Calculated properties

| Compound | Space group | Method | Mean density of states in a window of roughly ±0.2 eV centred on E_F [states/eV per atom] | Mean carrier speed at the Fermi energy [10⁵ m/s] | Hill-averaged shear modulus G_H [GPa] | Polycrystalline Young's modulus (Hill) [GPa] | Poisson's ratio (Voigt–Reuss–Hill average) | v_L (polycrystal) [km/s] | expt. |
|---|---|---|---|---|---|---|---|---|---|
| Zr | Fm-3m | PBEsol | 1.424 | 5.105 | 31.51 | 85.20 | 0.352 | 4.501 | Zr (P63/mmc): shear modulus 35.9 GPa, longitudinal speed of sound 4.65 km/s (polycrystal, 293 K); Zr (hexagonal, P63/mmc): Young's modulus 94.5 GPa (298 K); Zr (α (hcp), P63/mmc): Poisson's ratio 0.35 (298 K) |